Calculated properties

C1 F3 La6 N2 in C2/m / r2SCAN / energy width ΔE of the hyperbolic window 0.00 eV / average interband contribution to Im(ε) in the 800–2500 nm range 23
Ba3 Ge3 In8 in Immm / r2SCAN / energy width ΔE of the hyperbolic window 0.00 eV / average interband contribution to Im(ε) in the 800–2500 nm range 52
Ca2LaZn2 in Cmcm / r2SCAN / energy width ΔE of the hyperbolic window 0.00 eV / average interband contribution to Im(ε) in the 800–2500 nm range 44
Ga1 Mg14 Si1 in P-6m2 / r2SCAN / energy width ΔE of the hyperbolic window 0.00 eV / average interband contribution to Im(ε) in the 800–2500 nm range 80
Ca1 Cu9 Ge4 in I4/mcm / r2SCAN / energy width ΔE of the hyperbolic window 0.00 eV / average interband contribution to Im(ε) in the 800–2500 nm range 45
CaRhIn in Pnma / r2SCAN / energy width ΔE of the hyperbolic window 0.00 eV / average interband contribution to Im(ε) in the 800–2500 nm range 34
Cu3 La2 Zn1 in Fmmm / r2SCAN / energy width ΔE of the hyperbolic window 0.00 eV / average interband contribution to Im(ε) in the 800–2500 nm range 48
Ba2 Bi3 In1 Pd4 in P-4m2 / r2SCAN+rVV10 / energy width ΔE of the hyperbolic window 0.00 eV / average interband contribution to Im(ε) in the 800–2500 nm range 31
Mg3IrPd2 in Cmmm / r2SCAN / energy width ΔE of the hyperbolic window 0.00 eV / average interband contribution to Im(ε) in the 800–2500 nm range 32
Ag3 Pt1 Sn4 Sr2 in P-4m2 / r2SCAN / energy width ΔE of the hyperbolic window 0.00 eV / average interband contribution to Im(ε) in the 800–2500 nm range 30
Ni1 Sn2 in P-1 / r2SCAN / energy width ΔE of the hyperbolic window 0.00 eV / average interband contribution to Im(ε) in the 800–2500 nm range 49
Ca1 Ga2 Ni4 in P4$_2$/mnm / r2SCAN / energy width ΔE of the hyperbolic window 0.00 eV / average interband contribution to Im(ε) in the 800–2500 nm range 39
Au1 La2 Ni1 Zn1 in P2$_1$/m / r2SCAN / energy width ΔE of the hyperbolic window 0.00 eV / average interband contribution to Im(ε) in the 800–2500 nm range 42
Hf4AuC2Sb in P-6m2 / r2SCAN / energy width ΔE of the hyperbolic window 0.00 eV / average interband contribution to Im(ε) in the 800–2500 nm range 45
N4 Ru1 Zr6 in Cmcm / r2SCAN / energy width ΔE of the hyperbolic window 0.00 eV / average interband contribution to Im(ε) in the 800–2500 nm range 40
C$_{20}$H$_{20}$F$_6$O$_4$PS$_{12}$ in P-1 / r2SCAN+rVV10 / energy width ΔE of the hyperbolic window 0.33 eV / average interband contribution to Im(ε) in the 800–2500 nm range 0.38
Ca1 Y3 Zn2 in P4/mmm / r2SCAN / energy width ΔE of the hyperbolic window 0.00 eV / average interband contribution to Im(ε) in the 800–2500 nm range 34
Al2 Au1 Fe1 in P4/mmm / r2SCAN / energy width ΔE of the hyperbolic window 0.00 eV / average interband contribution to Im(ε) in the 800–2500 nm range 29
Ca2Pd4ZnGe3 in P-4m2 / r2SCAN / energy width ΔE of the hyperbolic window 0.00 eV / average interband contribution to Im(ε) in the 800–2500 nm range 34
Cu6 Ge2 Sr1 in P4/mmm / r2SCAN / energy width ΔE of the hyperbolic window 0.00 eV / average interband contribution to Im(ε) in the 800–2500 nm range 34
Ag2 La2 Rh1 in C2/m / r2SCAN / energy width ΔE of the hyperbolic window 0.00 eV / average interband contribution to Im(ε) in the 800–2500 nm range 32
Au5 Ca4 Zn2 in P2/m / r2SCAN / energy width ΔE of the hyperbolic window 0.00 eV / average interband contribution to Im(ε) in the 800–2500 nm range 33
Ag4 La5 Sc1 in P4/mmm / r2SCAN / energy width ΔE of the hyperbolic window 0.00 eV / average interband contribution to Im(ε) in the 800–2500 nm range 39
Ba1 Mg5 Pd2 in Immm / r2SCAN / energy width ΔE of the hyperbolic window 0.00 eV / average interband contribution to Im(ε) in the 800–2500 nm range 43